crystal, system, functional, remark, mean ΔE_rxn from zero up to this coverage [eV]
"TiN(100) surface carrying 5.6 adsorbed bromine atoms per nm², with no adsorbates beforehand", "reaction HBr(g) → Br(surface) + 1/2 H2(g), surface area of 0.71 nm² per cell", r2SCAN+rVV10, not checked against measurements, -1.75